First-principles data

* Al4BeTe7 (space group P2_1): HSEsol V/N 29.4 A^3/atom
* Ba3Mn3O10Pb (space group Cmc2_1): r2SCAN enthalpy of formation -2.41 eV/atom
* Ba2PRb2Sb (space group P-6m2): r2SCAN enthalpy of formation -0.89 eV/atom
* AgLiTe (space group F-43m): HSE06 calculated minimum direct band gap 1.65 eV
* Er4HfAs2Se2S (space group Immm): r²SCAN+rVV10 energy width ΔE of the transparent range above the lowest plasmon resonance 0.00 eV, width of the hyperbolic energy window 0.00 eV, C* 30, lightness L* 60, a* (+ red, − green) 24, b* component in CIE L*a*b* color space 17
* O6Se2Te (space group Pa-3): r²SCAN+rVV10 total magnetic moment per atom 0.00 μB/atom
* Al2Ga4P4S3 (space group Cmc2_1): HSE06 calculated E_g 3.00 eV
* (001) Te4Tl2Zn3 surface (space group Ibam): r²SCAN+rVV10 surface energy γ 0.28 J m-2